Calculations on K2SbNbO6 (Pmm2, no. 25) with optB86b-vdW yield a calculated smallest direct gap of 1.597 eV.